Simulation summary

Within r2SCAN meta-GGA, RaNiH6 (space group R-3m) is found to have a formation energy of -0.32 eV per atom.